PBE+D3 predicts that a (100)-oriented surface of orthorhombic PbSi2C3 in Imm2 (6.5-Å-thick slab) has a conduction band minimum below the vacuum level of 4.73 eV.
vdW-DF-cx gives GeSiO4 in C2221 a calculated widest DOS gap near the Fermi level E_F of 4.237 eV and a calculated energy gap between occupied and unoccupied states of 4.237 eV.
PBE predicts that Sn-site Al (site 1 of 3) in monoclinic SnSi3 in Cm (11.1% Al doping) has an a of 11.31 Å, a b lattice parameter of 3.990 Å, a cell length c of 13.32 Å, an average nearest-neighbor distance at the 4-coordinate dopant site of 2.498 Å and a per-atom volume change ΔV/V_0 of -1.326 %.
PBE gives a (11-20)-oriented surface of rhombohedral MoSiC2 in R3m (7.8-Å-thick slab) an E_vac − E_F of 4.57 eV.
PBEsol predicts that the (101) surface of LaMn2Ge2 in I4/mmm (3.8 Å film) has an E_vac − E_F of 4.59 eV.
PBEsol+D3(BJ) predicts that a (11-20)-oriented surface of beta-potassium bismuth sulfide (6.2-Å-thick slab) has a surface energy σ of 0.89 J/m².
SCAN gives a 2D form of Mo4TeSeS6 (remark: doubtful) an E_vac − E_VBM of 5.58 eV.
rev-vdW-DF2 predicts that a (11-20)-oriented surface of hexagonal Au2AgSn in P-6m2 (8.4-Å-thick slab) has a near-Fermi-level density of states (DOS, window half-width ≈ 0.2 eV) of 0.256 states/eV per atom.
PBEsol predicts that a (100)-oriented surface of monoclinic GaAlO3 in C2/m (11.8-Å-thick slab) has a conduction band minimum below the vacuum level of 3.93 eV.
LDA gives a 2D form of monoclinic lithium tetrachlorogallate in C2/m (3 layers thick) a conduction band minimum below the vacuum level of 4.93 eV.
PBEsol gives a (100)-oriented surface of tetragonal BaCdSbF in P4/nmm (4.6-Å-thick slab) a calculated bandgap of 0.65 eV.
r2SCAN gives CoNi3Si4 in Pm (under +2% of biaxial strain in the (100) plane (on the ordered crystal's own axes)) a near-Fermi-level density of states (DOS, window half-width ≈ 0.4 eV) of 0.277 states/eV per atom.
PBEsol gives a (110)-oriented surface of cubic Fe3Sn in Fm-3m (4.2-Å-thick slab) a surface energy σ of 1.63 J/m².
HSEsol predicts that Sn-site Ga (site 1 of 2) in monoclinic SnGeSiN4 in Pm (1/4 substitution) (remark: doubtful) has a total spin magnetic moment of the cell of 1 μB.
HSE06 gives a (001)-oriented surface of tetragonal tin(II) fluoride (8.2-Å-thick slab) a conduction band minimum below the vacuum level of 1.77 eV.
PBE gives S substituting for N (next to 3 Al and 1 Sc) in ScAlN2 in P3m1 (1 in 18) a calculated widest DOS gap near the Fermi level E_F of 2.871 eV and a calculated energy gap between occupied and unoccupied states of 0.000 eV.
rSCAN gives monoclinic CaMgZn2Sn2Se8 in C2 a calculated bandgap of 1.75 eV.
TPSS gives Pb substituting for Al in V3Al in Pm-3n (1 in 8) (remark: doubtful: it includes the strain energy of another functional's geometry) a substitution energy of 1.42 eV.
PBEsol gives SnSi3O8 in P2 a cell volume per atom of 8.7 A^3/atom.
PET-MAD-S 1.6+D3(BJ) (machine-learned potential) gives triclinic Y2Ga2AlInN6 in P1 a bulk modulus of 159 GPa.
PBE predicts that a (100)-oriented surface of tetragonal Hg2MgSeTe2 in I-4m2 (4.6-Å-thick slab) has an average nearest-neighbor distance of 2.704 Å, a geometric slab thickness excluding atomic radii of 3.247 Å and a shortest interatomic contact of 2.627 Å.
HSE06+D3(BJ) predicts that Ga5AlAs6 in R3 has a calculated widest DOS gap near the Fermi level E_F of 1.298 eV and a calculated energy gap between occupied and unoccupied states of 1.298 eV.
PBEsol gives a neutral Ti monovacancy (site 1 of 2) in tetragonal Ti2Pt2GeSi in P-4m2 (referenced to the elemental phases, 48 atoms per supercell, biaxial ε_∥ = -0.75% in (001)) an energy of formation of 4.64 eV.
WC predicts that a neutral Si monovacancy in hexagonal Ge3Si3N8 in P-6 (28-atom supercell) has a total spin magnetic moment of the cell of 4 μB and a largest local magnetic moment (spin contribution) of 0.862 μB.